Computed values

With the study of a defect (r2SCAN, against HSE06's band edges), we obtain for the H interstitial in Ga3RbO5 [P2_12_12_1] a ΔHf of the defect at EF = E_VBM + Eg/2 in its most favorable growth limit of -0.30 eV.